DFT results

When a C atom (in CH3; bonded to 3 H, and to Al of the surface) of reacted AlHMe2 (split into CH3Al (on O), H (on Al) and CH3 (on Al)) on bare α-Al2O3(0001) (coverage 0.73 per nm²) is calculated with r²SCAN ΔSCF on r²SCAN+rVV10 geometries (remark: its lab check passed, but had no case like this; other products may be lower), the C 1s BE (vs. E_vac of the adsorbate-free surface, one-point calibration to experiment) is 287.64 eV.
When a C atom (bonded to 2 H, O and C) of intact adsorbed BuOH on pristine Cu(111) (coverage = 1.14/nm2) is calculated with r²SCAN ΔSCF on r²SCAN+rVV10 geometries (remark: its lab check passed, but had no case like this), the C 1s binding energy (referenced to the Fermi level, calibrated to one measured line) is 286.51 eV.
We ran r²SCAN ΔSCF on r²SCAN+rVV10 geometries on a C atom (bonded to O and 2 C; one of 6 alike) of gaseous tris(acetylacetonato)aluminium (Al(acac)3) (molecule in isolation) (remark: its lab check passed, but lacked some of these elements) and found that its E_B(C 1s) (E_vac = 0, calibrated to one experimental line) is 292.11 eV, its C 1s CLS relative to C coordinated to 4 H in an isolated CH4 molecule is 1.27 eV, its C 1s CLS in the initial-state approximation, relative to C bonded to 4 H in an isolated CH4 molecule is 2.73 eV and its final-state contribution to the C 1s core-level shift relative to C bonded to 4 H in gas-phase CH4 is -1.46 eV.
We ran PBEsol ΔSCF on r²SCAN+rVV10 geometries on a C atom (in a molecule with no bond to the surface; bonded to 2 H, O and C) of intact adsorbed EtOH on OH- and H-passivated Si(100)-2×1 (one of each per dimer, OH lining one side of the row and H the other) (coverage = 0.85/nm2) and found that its C 1s BE (vs. E_vac of the adsorbate-free surface, one-point calibration to experiment) is 290.82 eV.
When a C atom (bonded to O and Co; one of 3 alike) of intact adsorbed dicobalt hexacarbonyl tert-butylacetylene on bare RuAl(110) surface (coverage = 1.00/nm2) is calculated with PBEsol ΔSCF on r²SCAN+rVV10 geometries (remark: its lab check passed, but had no case like this; at best metastable, as a reacted form is lower), the C 1s binding energy (referenced to the Fermi level, calibrated to one measured line) is 286.39 eV.
We ran r²SCAN ΔSCF on r²SCAN+rVV10 geometries on a C atom (bonded to 2 H, O and C) of intact adsorbed EtOH on pristine Co(0001) (coverage = 1.19/nm2) and found that its C 1s binding energy (referenced to the Fermi level, calibrated to one measured line) is 286.59 eV.
We ran r²SCAN ΔSCF on r²SCAN+rVV10 geometries on a C atom (bonded to 3 H and N; one of 2 alike) of gaseous dimethylamine (HNMe2) (molecule in isolation) and found that its E_B(C 1s) (E_vac = 0, calibrated to one experimental line) is 291.40 eV, its C 1s CLS relative to C coordinated to 4 H in an isolated CH4 molecule is 0.56 eV, its C 1s CLS in the initial-state approximation, relative to C bonded to 4 H in an isolated CH4 molecule is 0.93 eV and its final-state contribution to the C 1s core-level shift relative to C bonded to 4 H in gas-phase CH4 is -0.37 eV.
When a C atom (bonded to 3 H and N, and to Zr of the surface) of intact adsorbed HfCp(NMe2)3 on bare monoclinic ZrO2(-111) (coverage 0.75 per nm²) is calculated with HSE06 ΔSCF on r²SCAN+rVV10 geometries (remark: its lab check passed, but had no case like this), the C 1s BE (vs. E_vac of the adsorbate-free surface, one-point calibration to experiment) is 290.79 eV.